According to GGA-PBE, As<sub>2</sub>GeZn (space group Pna2<sub>1</sub>) (remark: doubtful: the gap is so narrow that the bands may be crossed or inverted) has a theoretical minimum direct energy gap of 0.032 eV. In the lab, As2GeZn (chalcopyrite, I-42d) shows a band gap of 1.15 eV (300 K).
According to B3LYP, layered hexagonal NSc has a theoretical minimum direct energy gap of 2.675 eV. Experiment gives NSc (rock-salt, Fm-3m) a smallest direct gap of 2.1 eV.